DFT results

formula, symmetry, method, linear dichroism of the O K edge [Mb], depth of the O K edge's first peak under the conduction band by the Bethe-Salpeter equation [eV]
Ba3SiO5, "I4/mcm, no. 140", BSE on r2SCAN, 0.51, 0.2